Hg2CdSeTe2 (P3m1) by Stillinger-Weber (force field) (remark: without LO-TO splitting) -> highest-frequency Γ mode without LO–TO splitting 204 cm-1
SnGe (I-4m2), +1% (110) biaxial strain, out-of-plane dimension fixed by PBEsol -> theoretical Eg 0.0 eV
SnCdSeTe (Pmm2), at the lattice parameters of CdZnSeTe by PBE+D3 -> theoretical Eg 0.0 eV
ZnMgO2 (P-4m2), (001) biaxial strain, ε = -1.2% by PBE -> out-of-plane strain normal to (001) 1.766 %